RPBE on r²SCAN+rVV10 geometries gives a zero-bias MIM junction of FE Hf0.5Zr0.5O2(001) (Pca2_1) with Mo(110) on both sides (8 cation planes thick, ordered alloy, bcc Mo strained to fit the film, abrupt single-domain model, polarization counted from cubic fluorite, with Ti in place of all the outermost cations at its top interface, at the bottom electrode) (remark: the same calculation in r2SCAN+rVV10 missed its lab check; includes any change in the interface's bonding) an n-type SBH difference between polarization states (away from minus toward the electrode) of 0.02 eV.
RPBE on r²SCAN+rVV10 geometries gives a shorted capacitor of polar (Pca21) Hf0.5Zr0.5O2 (001) between N-ended TiN(111) electrodes (8 cation planes thick, ordered alloy, rock-salt TiN strained to fit the film, abrupt single-domain model, polarization counted from cubic fluorite, with 1/2 H added for each outermost cation at its top interface, at the top electrode) (remark: the same calculation in r2SCAN+rVV10 missed its lab check; an electrode reconstructed; includes any change in the interface's bonding) an n-type SBH difference between polarization states (away from minus toward the electrode) of -1.82 eV.